Calculated properties

hexagonal Ge2IrSc3Zn3 [P-62m] by r²SCAN → states at Fermi level with spin-orbit coupling 0.46 per eV per atom
hexagonal Au3Hf3Rh2 [P-62m] by r²SCAN → mean Bader charge (Hf) 1.79 e, mean Bader charge (Rh) -1.35 e, mean Bader charge (Au) -0.89 e
Cs2BeH4 [Pnma] by r²SCAN → hole mass (along a) 3.3 m_e, hole mass (along c) 3.5 m_e, hole mass (along b) 3.6 m_e
hexagonal AlHf2Mn3 [P63/mmc] by r²SCAN → mean spins with what they induce (Mn) 1.93 μB
Ti4VMn5 [P4/mmm] by r²SCAN → mean Bader charge (Ti) 1.10 e, mean Bader charge (V) 0.58 e, mean Bader charge (Mn) -1.00 e
monoclinic Br4Cl2Cs2Re [C2/m] by r²SCAN+rVV10 → magnetic moment 0.00 μB per atom
orthorhombic Ce2CsS6 [Amm2] by r²SCAN+rVV10 → plasma frequency 0.62 eV, rms Fermi velocity 0.89 ×10⁵ m/s, resistivity times mean free path 120 ×10⁻¹⁶ Ω m², lowest plasma frequency 0.02 eV, highest plasma frequency 1.07 eV, resistivity times mean free path along best axis 40.1 ×10⁻¹⁶ Ω m²
rhombohedral S8Sb3Tl3Zr [R-3m] by r²SCAN+SOC → valence spin splitting 0.00 meV, valence spin splitting coefficient α 0.00 eV Å, conduction spin splitting 0.00 meV, conduction spin splitting coefficient α 0.00 eV Å